First-principles data

Calculations on the band of the O-H stretch of weakly hydrogen-bonded OH bonded to Si (the higher in wavenumber of 2 such; 2 modes per cell) at the reacting site before the step O-HfCl3* + glycol → O-HfCl2(OCH2CH2OH)* + HCl (earlier: HfCl4 binds at O-H and loses Cl as HCl) on α-cristobalite SiO2(101) with 4.9 single silanols per nm² (1.6 nm² cell) with GGA-PBEsol (remark: such values missed their lab check in r2SCAN+rVV10) yield an intensity-weighted ⟨ν̃_harm⟩ of 3599 1/cm.